{"formula": "CH₄N₂Se", "sg": "P4̄2₁m", "xc": "r²SCAN+D3(BJ)", "remark": "doubtful", "mean electron mass [electron masses]": 1.83}
{"formula": "Co₄Au₅", "sg": "I4/mmm", "xc": "SevenNet-0 (machine-learned potential)", "shear modulus (Hill average) [GPa]": 25.06, "Young's modulus (Hill average) [GPa]": 69.96, "elastic constant C11 [GPa]": 154.0, "elastic constant C12 [GPa]": 120.8, "elastic constant C13 [GPa]": 103.9, "elastic constant C33 [GPa]": 105.3}